Simulation summary

- titanium(IV) oxide(B) in C2/m, (100)-oriented surface, 11.8 Å thick film: rev-vdW-DF2 electron affinity 5.0 eV [measured: TiO2 (phase not stated): electron affinity = 4.1 eV (from conduction band minimum versus vacuum)]
- CaF2 (calcium difluoride), (010)-oriented film, around 7 angstroms thick, outermost fluorine swapped out for bromine: HSEsol electron affinity 2.0 eV
- rutile hafnium(IV) oxide, (001)-oriented surface, 6.4 Å thick film: PBEsol electron affinity 2.3 eV [measured: HfO2 (phase not stated): electron affinity = 2.7 eV]
- InGaP2 in P3m1, (11-20)-oriented surface, 8.0 Å thick film: PBEsol+D3 electron affinity 3.8 eV